First-principles data

When Fe2Te [#63] is calculated with HISS, the maximum site-projected spin moment is 3.133 μB. We ran optPBE-vdW on Cu4HgSe6Sn2Te2Zn [#8] and found that its cell volume per atom is 26.6 A^3/atom. When C10H6Br2AgI4N2 [#2] (in the C10H6Br2CuI4N2 lattice) is calculated with HSE06+D3(BJ) (remark: doubtful: a missing or small moment may come from starting with too little spin, or none), the calculated band gap is 0.00 eV. We ran PET-OMat-S+D3(BJ) (machine-learned potential) on Hg6S5Te [#5] and found that its ΔE_f is -0.17 eV/atom.